Calculated properties

| crystal | functional | remark | result |
|---|---|---|---|
| P4/mmm MnPd(101) on Pmc21 AlInN2(010) [wurtzite (10-10)] | r²SCAN+rVV10 | this method failed a lab check: work of separation | ideal work of separation 2.34 J/m^2 |
| Im3̄m Mo(110)/I4̄2d AgGaS₂(110) | r²SCAN+rVV10 | - | minimum interfacial distance 2.41 angstrom; interface dipole 0.24 eV |
| a-La₀.₅Y₀.₅O₁.₀₉N₀.₂₇ on 4H-SiC | r²SCAN with hybrid band edges | a learned potential made the glass | valence band offset (barrier for holes) 0.588 eV |
| P4/mmm CoPt(001) on Fm-3m Cs2SnCl6(100) | r²SCAN+rVV10 | this method failed a lab check: work of separation | ideal work of separation 0.32 J/m^2 |
| crystalline TaC electrode on a-HfSiO₄, with 2 interfacial O atoms per nm² | r²SCAN | a learned potential made the glass; this method failed its lab check | metal gate effective work function 5.038 eV |
| crystalline PdTa electrode on a-Al₂O₃, with 7 interfacial O atoms per nm² | r²SCAN with HSE06 band edges | a learned potential made the glass; doubtful | p-type Schottky barrier 3.379 eV |
| Pnma YF₃(111)/Im3̄m Ta(110) | r²SCAN+rVV10 | an idealized interface; this method failed its lab check | static (relaxed-ion) inverse interfacial capacitance -0.3 m²/F; ΔEOT in the static (relaxed-ion) limit -0.1 angstrom |
| interface between TiPdGe and AlGaN₂(0001̄) | r²SCAN with HSE06 band edges | this method failed its lab check | n-type Schottky barrier 1.59 eV; p-type Schottky barrier 2.59 eV |